formula & space group & system & theory & remark & result \\
\hline
RuNi5Cu2 & P-6m2 & at 10 GPa & r²SCAN & - & lattice constant a 2.490 Å; c-axis length 16.24 Å; ρ 9.940 g/cm3; mean NN distance 2.439 Å; shortest bond length from Ni to its first coordination sphere 2.408 Å; ΔV/V -4.427 % \\
tetragonal ZnFe$_2$Ti & P4/mmm, tetragonal & - & r2SCAN+rVV10 & doubtful & volume 13.0 Å³ per atom \\
orthorhombic CuSrBaO$_2$F$_2$ & Cmcm, orthorhombic & - & PBEsol & - & incompressibility 94 GPa \\
tetragonal Cu$_4$Ti$_3$ & I4/mmm, tetragonal & -1.5% strain applied along the [110] axis & PET-OMat-S (machine-learned potential) & - & total energy per atom referenced to zero strain 2.045 meV/atom; applied uniaxial stress (σ > 0 for tension) -3.045 GPa \\